Within r²SCAN + T-matrix and Boltzmann transport, interstitial N in cubic BAs (F-43m) (charge +1, no free-carrier scattering, 1e20 defects/cm³) (remark: this method missed its lab check on dopants that give free carriers; rough, as an atom is too loosely held to be harmonic) is found to have a lattice thermal conductivity at 300 K (free paths limited by boundaries to 20 nm) of 18.2 W/(m K), a lattice thermal conductivity at 300 K (free paths limited by boundaries to 100 nm) of 45.4 W/(m K) and a lattice thermal conductivity at 300 K (free paths limited by boundaries to 1000 nm) of 80.7 W/(m K).
Within r²SCAN + T-matrix and Boltzmann transport, an Al(Ga) center in corundum-type gallium oxide (neutral defects, 1 × 10²⁰ cm⁻³, directionally averaged) (remark: this method missed its lab check) is found to have a lattice thermal conductivity at 300 K (free paths limited by boundaries to 20 nm) of 5.79 W/(m K), a lattice thermal conductivity at 300 K (free paths limited by boundaries to 100 nm) of 9.00 W/(m K) and a lattice thermal conductivity at 300 K (free paths limited by boundaries to 1000 nm) of 13.3 W/(m K).
Within r²SCAN + T-matrix and Boltzmann transport, F on As's site in zinc-blende AlAs (F-43m) (charge +2, F relaxed off the site, no free-carrier scattering, 1e20 defects/cm³) (remark: this method missed its lab check on dopants that give free carriers; the defect's scattering is probably a little low) is found to have a lattice thermal conductivity at 300 K (with only the defect's force-constant change) of 24.9 W/(m K).
Within r²SCAN + T-matrix and Boltzmann transport, a Ta(C) center in 3C-silicon carbide (F-43m) (+1 charge state, Ta displaced from the lattice site on relaxation, without phonon–carrier scattering) (remark: this method missed its lab check on dopants that give free carriers; the defect's scattering is probably a little low; may not be converged in the phonon mesh; rough, as it's largely extrapolated to long waves) is found to have a lattice thermal conductivity at 300 K (1e21 defects/cm³) of 36.9 W/(m K).
Within PBEsol (partly with r²SCAN force constants) + T-matrix and Boltzmann transport, Sn on Ga's site in zinc-blende GaP (F-43m) (charge +1, no free-carrier scattering, 1e20 defects/cm³) (remark: the same calculation in r2SCAN missed its lab check on dopants that give free carriers; the defect's scattering is probably a little low) is found to have a lattice thermal conductivity at 300 K (with only the defect's force-constant change) of 88.8 W/(m K).
Within HSE06 (partly with r²SCAN force constants) + T-matrix and Boltzmann transport, a H(N) center in β-silicon nitride (threefold-axis N (2c) replaced by H at 1x10^20 cm^-3, charge-neutral, relaxed away from the ideal substitutional position) (remark: the same calculation in r2SCAN missed its lab check; this method makes the pure crystal's conductivity far too high; rough, as an atom is too loosely held to be harmonic) is found to have a lattice thermal conductivity at 300 K (perpendicular to c) of 59.3 W/(m K) and a lattice thermal conductivity at 300 K (along c) of 119 W/(m K).
Within PBEsol (partly with r²SCAN force constants) + T-matrix and Boltzmann transport, an Al(In) center in wurtzite indium nitride (P63mc) (neutral defect, directionally averaged) (remark: the same calculation in r2SCAN missed its lab check; the host's gap nearly or wholly closes in this functional) is found to have a lattice thermal conductivity at 300 K (1e17 defects/cm³) of 112 W/(m K), a lattice thermal conductivity at 300 K (1e18 defects/cm³) of 110 W/(m K), a lattice thermal conductivity at 300 K (1e19 defects/cm³) of 98.8 W/(m K), a lattice thermal conductivity at 300 K (1e20 defects/cm³) of 63.2 W/(m K) and a lattice thermal conductivity at 300 K (1e21 defects/cm³) of 24.7 W/(m K).
Within r²SCAN + T-matrix and Boltzmann transport, an Al(Zn) center in wurtzite zinc oxide (P63mc) (defects of charge +1, no scattering by free electrons or holes, mean over crystal directions) (remark: this method missed its lab check on dopants that give free carriers; the defect's scattering is probably a little low) is found to have a lattice thermal conductivity at 300 K (1e17 defects/cm³) of 48.1 W/(m K), a lattice thermal conductivity at 300 K (1e18 defects/cm³) of 48.0 W/(m K), a lattice thermal conductivity at 300 K (1e19 defects/cm³) of 47.0 W/(m K), a lattice thermal conductivity at 300 K (1e20 defects/cm³) of 39.8 W/(m K) and a lattice thermal conductivity at 300 K (1e21 defects/cm³) of 20.2 W/(m K).
A Ba(Ga) center in ZB gallium arsenide (1×10²⁰ cm⁻³ defects in the -1 charge state, Ba displaced from the lattice site on relaxation, without phonon–carrier scattering) was studied in r²SCAN + T-matrix and Boltzmann transport (remark: this method missed its lab check on dopants that give free carriers; the defect's scattering is probably a little low; rough, as an atom is too loosely held to be harmonic), where its lattice thermal conductivity at 300 K (free paths limited by boundaries to 20 nm) equals 4.82 W/(m K), its lattice thermal conductivity at 300 K (free paths limited by boundaries to 100 nm) equals 8.21 W/(m K) and its lattice thermal conductivity at 300 K (free paths limited by boundaries to 1000 nm) equals 11.2 W/(m K).
Ge on P's site in zinc-blende AlP (F-43m) (charge -1, no free-carrier scattering, 1e20 defects/cm³) was studied in r²SCAN + T-matrix and Boltzmann transport (remark: this method missed its lab check on dopants that give free carriers), where its lattice thermal conductivity at 300 K (with only the defect's mass change) equals 67.3 W/(m K).
Within r²SCAN + T-matrix and Boltzmann transport, an Ag(Mg) center in periclase (magnesium oxide) (1×10²⁰ cm⁻³ of defects in the -1 charge state, neglecting phonon-carrier scattering) (remark: this method missed its lab check on dopants that give free carriers; the defect's scattering is probably a little low) is found to have a lattice thermal conductivity at 300 K (with only the defect's force-constant change) of 42.2 W/(m K).
Within PBEsol (partly with r²SCAN force constants) + T-matrix and Boltzmann transport, a Gd(In) center in zinc-blende indium phosphide (charge state 0, 1×10²⁰ defects per cm³) (remark: the same calculation in r2SCAN missed its lab check) is found to have a lattice thermal conductivity at 300 K (free paths limited by boundaries to 20 nm) of 3.52 W/(m K), a lattice thermal conductivity at 300 K (free paths limited by boundaries to 100 nm) of 7.08 W/(m K) and a lattice thermal conductivity at 300 K (free paths limited by boundaries to 1000 nm) of 12.2 W/(m K).
A N(O) center in wurtzite beryllium oxide (charge q = 0, spin moment 1 μ_B, orientationally averaged) was studied in PBEsol (partly with r²SCAN force constants) + T-matrix and Boltzmann transport (remark: the same calculation in r2SCAN missed its lab check; leaves out scattering by the defect's spin or reorientation), where its lattice thermal conductivity at 300 K (1e17 defects/cm³) equals 370 W/(m K), its lattice thermal conductivity at 300 K (1e18 defects/cm³) equals 364 W/(m K), its lattice thermal conductivity at 300 K (1e19 defects/cm³) equals 322 W/(m K), its lattice thermal conductivity at 300 K (1e20 defects/cm³) equals 190 W/(m K) and its lattice thermal conductivity at 300 K (1e21 defects/cm³) equals 59.0 W/(m K).
Within r²SCAN + T-matrix and Boltzmann transport, a Cl(O) center in α-alumina (1×10²⁰ cm⁻³ of defects in the +1 charge state, neglecting phonon-carrier scattering) (remark: this method missed its lab check on dopants that give free carriers; the defect's scattering is probably a little low) is found to have a lattice thermal conductivity at 300 K (perpendicular to c) of 33.5 W/(m K) and a lattice thermal conductivity at 300 K (along c) of 34.9 W/(m K).
Within r²SCAN + T-matrix and Boltzmann transport, an Au(Al) center in wurtzite aluminum nitride (1×10²⁰ cm⁻³ of defects in the -2 charge state, neglecting phonon-carrier scattering) (remark: this method missed its lab check on dopants that give free carriers; the defect's scattering is probably a little low; may not be converged in the phonon mesh; rough, as an atom is too loosely held to be harmonic) is found to have a lattice thermal conductivity at 300 K (perpendicular to c) of 123 W/(m K) and a lattice thermal conductivity at 300 K (along c) of 123 W/(m K).
Within r²SCAN + T-matrix and Boltzmann transport, an Y(Ge) center in rutile germanium dioxide (P42/mnm) (charge state -1, free-carrier scattering neglected, defect concentration 1 × 10²⁰ cm⁻³, directionally averaged) (remark: this method missed its lab check on dopants that give free carriers; the defect's scattering is probably a little low; rough, as an atom is too loosely held to be harmonic) is found to have a lattice thermal conductivity at 300 K (with only the defect's force-constant change) of 40.3 W/(m K).